Simulation summary

a photodiode's simulation (drift-diffusion, with HSE06's gap and AMSET on r²SCAN's bands) predicts that KSbP2Se6 in P21, No. 4 has a photodiode bandwidth of 0.17 GHz, a bandwidth-efficiency product of 0.17 GHz, a saturation current density of 13.8 A/cm² and a quantum efficiency at 355 nm of 100 %. a photodiode's simulation (drift-diffusion, with HSE06's gap and AMSET on r²SCAN's bands) predicts that Sb2Se3 in Pnma, No. 62 has a photodiode bandwidth of 1.19 GHz, a bandwidth-efficiency product of 1.19 GHz, a saturation current density of 338.3 A/cm² and a quantum efficiency at 670 nm of 100 %. a photodiode's simulation (drift-diffusion from r²SCAN and HSE06, with an input set by hand) predicts that NaBO2 in R-3c, No. 167 (wavelength: 248, thickness: 2000, diameter: 50, bias: 3, gap: HSE06, bands: semilocal, hole mobility: 0.5) (remark: with an input set by hand; for evenly absorbed light, since the calculation absorbs none) has a photodiode bandwidth of 0.07 GHz and a saturation current density of 11.4 A/cm². a photodiode's simulation (drift-diffusion, with HSE06's gap and AMSET on r²SCAN's bands) predicts that MoAl2O6 in P42/mnm, No. 136 has a photodiode bandwidth of 2.54 GHz, a bandwidth-efficiency product of 2.54 GHz, a saturation current density of 335.9 A/cm² and a quantum efficiency at 193 nm of 100 %.